Simulation summary

With r²SCAN, we obtain for NaIO2F2 (Cmcm) a mean Bader basin volume (Na) of 8.4 Å³, a mean Bader basin volume (I) of 16.1 Å³, a mean Bader basin volume (O) of 17.7 Å³ and a mean Bader basin volume (F) of 16.6 Å³.

With r²SCAN, we obtain for tetragonal PdRuNb6 (I4/mmm, #139) a mean Bader basin volume (Nb) of 16.2 Å³, a mean Bader basin volume (Ru) of 20.4 Å³ and a mean Bader basin volume (Pd) of 19.0 Å³.

Calculations on rhombohedral MgSiB2O6 (R-3, #148) with r²SCAN yield a mean Bader basin volume (Mg) of 4.8 Å³, a mean Bader basin volume (Si) of 2.5 Å³, a mean Bader basin volume (B) of 1.4 Å³ and a mean Bader basin volume (O) of 12.0 Å³.

With r²SCAN, we obtain for tetragonal Ni15Mn4Si (P4/mmm, #123) a mean Bader basin volume (Mn) of 10.0 Å³, a mean Bader basin volume (Ni) of 11.3 Å³ and a mean Bader basin volume (Si) of 10.8 Å³.

Calculations on tetragonal InTiFe2 (P4/mmm, #123) with r²SCAN yield a mean Bader basin volume (Fe) of 15.6 Å³, a mean Bader basin volume (Ti) of 11.0 Å³ and a mean Bader basin volume (In) of 18.7 Å³.

Calculations on monoclinic InAu6Ba2Ge (C2/m, #12) with r²SCAN yield a mean Bader basin volume (Ba) of 28.1 Å³, a mean Bader basin volume (Au) of 27.3 Å³, a mean Bader basin volume (In) of 21.0 Å³ and a mean Bader basin volume (Ge) of 17.7 Å³.

Calculations on monoclinic C9H7AgN2 (P21, #4) with r2SCAN+rVV10 yield a mean Bader basin volume (Ag) of 23.2 Å³, a mean Bader basin volume (C) of 10.6 Å³, a mean Bader basin volume (N) of 12.3 Å³ and a mean Bader basin volume (H) of 6.6 Å³.

Calculations on hexagonal Sn3Pd5Mn (P63/mcm, #193) with r²SCAN yield a mean Bader basin volume (Mn) of 12.2 Å³, a mean Bader basin volume (Pd) of 17.8 Å³ and a mean Bader basin volume (Sn) of 17.1 Å³.

Calculations on monoclinic UCrKO6 (P21/c, #14) with r2SCAN+U yield a mean Bader basin volume (K) of 20.8 Å³, a mean Bader basin volume (Cr) of 7.1 Å³, a mean Bader basin volume (U) of 14.2 Å³ and a mean Bader basin volume (O) of 16.2 Å³.

With r²SCAN, we obtain for rhombohedral NbSc12C7 (R-3, #148) a mean Bader basin volume (Sc) of 13.4 Å³, a mean Bader basin volume (Nb) of 12.0 Å³ and a mean Bader basin volume (C) of 17.8 Å³.

With r²SCAN, we obtain for orthorhombic Li13Si4 (Pbam, #55) a mean Bader basin volume (Li) of 4.0 Å³ and a mean Bader basin volume (Si) of 53.4 Å³.

Calculations on cubic perovskite cesium tribromogermanate with r2SCAN+rVV10 yield a mean Bader basin volume (Cs) of 38.9 Å³, a mean Bader basin volume (Ge) of 16.8 Å³ and a mean Bader basin volume (Br) of 36.7 Å³.

Calculations on tetragonal AlIn4Mg3 (I4/mmm, #139) with r²SCAN yield a mean Bader basin volume (Mg) of 8.0 Å³, a mean Bader basin volume (In) of 33.0 Å³ and a mean Bader basin volume (Al) of 22.5 Å³.

Calculations on BaSrS2 (R3m) with r2SCAN+rVV10 yield a mean Bader basin volume (Ba) of 27.9 Å³, a mean Bader basin volume (Sr) of 19.1 Å³ and a mean Bader basin volume (S) of 35.8 Å³.

With r2SCAN+U, we obtain for trigonal NpNaKBr6 (P-31c, #163) a mean Bader basin volume (K) of 23.2 Å³, a mean Bader basin volume (Na) of 9.8 Å³, a mean Bader basin volume (Np) of 19.6 Å³ and a mean Bader basin volume (Br) of 44.8 Å³.

Calculations on SrCu2P4 (Fddd) with r²SCAN yield a mean Bader basin volume (Sr) of 18.9 Å³, a mean Bader basin volume (Cu) of 14.0 Å³ and a mean Bader basin volume (P) of 19.9 Å³.